When rhombohedral barium hafnium oxide Ba$_{2}$Hf$_{7}$O$_{16}$ [R-3, rhombohedral] is calculated with HSE06@PBE, the computed widest gap in the density of states around E$_{F}$ is 5.825 eV and the computed gap between the highest occupied and lowest unoccupied levels is 5.825 eV.
When tetragonal ordered SrHf$_{0.5}$Ti$_{0.5}$O$_{3}$ [P4/mbm, tetragonal] is calculated with MACE-MPA-0+D3(BJ) (machine-learned potential), the mean atomic volume is 12.8 Å3/atom.